First-principles data

Task: estimate the DFT-r2SCAN result for Ti2C [Pnma].
Answer: ρ 4.50 g/cc, energy above the lowest-energy combination of other phases 26 meV per atom, cohesive energy 6.38 eV/atom and density of states at the Fermi level 0.68 per eV per atom

Task: estimate the r²SCAN+rVV10 result for a rhombohedral RbTbSe2(0001)/rhombohedral Al2O3(0001) stack, lattice match 2.
Answer: ideal work of separation 0.435 J m⁻², minimum interfacial distance 2.71 angstrom and interface dipole -1.37 eV

Task: estimate the r²SCAN+rVV10 with HSE06 band edges result for the LaScO3(010)–V(110) interface.
Answer: φBn 1.94 eV

Task: estimate the r²SCAN+rVV10 result for Im-3m Ta(110) on I-42d CuAlSe2(101).
Answer: minimum interfacial distance 2.56 angstrom and interface dipole 0.483 eV

Task: estimate the r²SCAN+rVV10 result for a hexagonal WC(10-10)/CsCl-type NdCd(100) stack.
Answer: ideal work of separation 3.61 J m⁻², minimum interfacial distance 2.33 angstrom and Φ(WC) − Φ(NdCd) 2.63 eV

Task: estimate the r²SCAN+rVV10 result for an α2-Ti3Al(0001)/cubic RuAl(100) stack, lattice match 2.
Answer: ideal work of separation 6.29 J m⁻², minimum interfacial distance 2.34 angstrom and Φ(Ti3Al) − Φ(RuAl) -0.328 eV

Task: estimate the r²SCAN+rVV10 result for a tetragonal CoPt(100)/δ-Ni2Si(100) stack.
Answer: ideal work of separation 4.40 J m⁻², minimum interfacial distance 2.36 angstrom and Φ(CoPt) − Φ(Ni2Si) -0.134 eV

Task: estimate the r²SCAN+rVV10 result for P42/mnm MoO2(101) on F-43m HoNiSb(110).
Answer: minimum interfacial distance 1.90 angstrom and interface dipole -0.136 eV

Task: estimate the r²SCAN with HSE06 band edges result for Ta3Co on amorphous HfO2 (remark: a learned potential made the glass; doubtful).
Answer: φBp 4.10 eV

Q: What does r²SCAN+rVV10 with HSE06 band edges give for the rhombohedral MgTiO3(0001)/hexagonal Li3As(0001) interface?
A: The valence band offset of MgTiO3 with respect to Li3As is -4.12 eV and the conduction band offset of MgTiO3 with respect to Li3As is 0.0616 eV.

Q: What does r²SCAN+rVV10 give for a cubic CdF2(110)/cubic Si(110) stack, lattice match 4?
A: The ideal work of separation is 1.92 J m⁻², the minimum interfacial distance is 1.65 angstrom and the interface dipole is -1.23 eV.

Q: What does r²SCAN+rVV10 give for the VC(001)–AgMg(110) interface?
A: The ideal work of separation is 1.72 J m⁻², the work of adhesion Wad (at most 2γ_metal) is 1.72 J m⁻², the contact angle is 54.9 deg and the interfacial distance is 2.27 angstrom.